First-principles data

Formula  Space group  System  Method  Remark  Result
AlOs  Pm-3m, #221  interstitial hydrogen (H_i), H absorbed from H2 gas into its preferred site, coordinated to 2 Os and 2 Al  r²SCAN+rVV10 on rescaled r²SCAN geometries  not checked against measurements  solution energy E_sol excluding zero-point energy 0.55 eV; solution energy E_sol with r²SCAN ZPE 0.66 eV
aqueous cleavage of the Si-O bond of Si(OH)3-OGe(OH)3 (a cluster model of SiGe's oxide) by water (helped by H3PO4)  -  3 added explicit waters, c(etchant) = 1 mol/L, along the associative path  r²SCAN-D4/SMD//B3LYP-D4  this method missed its lab check  maximum Gibbs energy rise from the reactants or any minimum to a later transition state at 25 °C 67.0 kJ/mol; log10(k_Eyring/s⁻¹) per bond at 25 °C with 1 mol/L etchant 1.1
amorphous InGaZnO4  -  Ga atom (with a share of the trapped electrons; neighbours O at 1.84, 1.87 and 1.88 Å; nearest metal In at 2.63 Å; 5.1 Å from the defect) at interstitial H (charge -1; as a hydroxyl; nearest metals Zn at 2.3 Å, Ga at 2.3 Å, In at 2.6 Å, Ga at 2.7 Å and Ga at 3.2 Å)  HSE06 on r²SCAN geometries  such values missed their lab check; a learned potential made the glass; it may ionize in a larger cell; metals trap two of the electrons, and in HSE06 such forms are almost never as stable as charge +1; includes a lasting rearrangement of the glass; the sign means little, as η is near 1  ⁷¹Ga quadrupole coupling C_Q (eQV_zz/h) 7.8 MHz; electric-field-gradient (EFG) asymmetry η 0.90
cobalt  P6_3/mmc, #194  Pd on Co's site at the basal ⟨a⟩ edge dislocation, b = 1/3⟨11-20⟩, line direction ⟨1-100⟩, slip plane (0001), one defect per 8.7 Å of dislocation line  r²SCAN on RPBE geometries  this method missed its lab check in other metals; this method wrongly puts fcc cobalt below hcp  defect–dislocation binding energy, positive for attraction 0.22 eV
In adatom on free-standing h-BN monolayer containing a four-atom nanopore (one N and its three nearest neighbours) with one H attached to each of its 6 rim atoms  -  at the saddle point for penetration through the sheet  r²SCAN+rVV10  -  vertical distance from the sheet midplane 0.03 Å; Bader partial charge of indium 0.10 e; Hirshfeld-partitioned spin magnetization on In 0.62 μ_B; M_tot 1 μ_B; shortest In-H distance 2.25 Å; shortest In-N distance 2.54 Å
bare Cu(111)  -  surface Cu atom (bonded to 9 Cu, and to Mo of the adsorbate; 0.1 Å below the adsorbate-free surface's top heavy atom) beside intact adsorbed MoOCl4, coverage 1.14 per nm²  PBEsol ΔSCF on r²SCAN+rVV10 geometries  its lab check passed, but had no case like this; at best metastable, as a reacted form is lower  Cu 2p3/2 BE (vs. EF, one-point calibration to experiment) 932.80 eV; binding energy offset of the copper 2p3/2 photoemission peak from the substrate's own peak -0.01 eV
amorphous In-Ga-Zn oxide (In:Ga:Zn = 2:2:1)  -  Zn atom (bonded to 5 O at 1.98 to 2.18 Å), defect-free, quenched sample 8  HSE06 on r²SCAN geometries  such values missed their lab check; a learned potential made the glass  ⁶⁷Zn quadrupolar coupling constant C_Q -22.6 MHz
V_O plus 2 N replacing 2 neighboring O, near the a-HfO2/a-In2O3 heterointerface  -  z = 2.0 Å into amorphous HfO2, with z = 0 at interface 1  r2SCAN meta-GGA  one site in one model; one charge is only metastable; the same calculation in HSE06 missed its lab check  thermodynamic charge-state transition energy (+2/+1) measured from the valence band top of amorphous In2O3 1.38 eV; thermodynamic charge-state transition energy (+2/0) measured from the valence band top of amorphous In2O3 1.40 eV; thermodynamic charge-state transition energy (+1/0) measured from the valence band top of amorphous In2O3 1.43 eV